Formula & System & Functional & Remark & Electron energy at the peak of the ionization cross section [eV] \\
\hline
gaseous GeOF2 & name: difluorooxogermanium & binary-encounter-Bethe (BEB) theory on Hartree-Fock orbitals with an ωB97M-V threshold & not checked against measurements & 104 \\